Simulation summary

compound, symmetry, case, theory, zero-frequency dielectric constant ε(0) given to AMSET, effective polar-optical-phonon (POP) energy [meV]
NiAs-type magnesium telluride, "P63/mmc, #194", "temperature: 300, carriers: electrons, doping: 19", phonons at Γ and the response to a field (r2SCAN+rVV10), 17.6, 33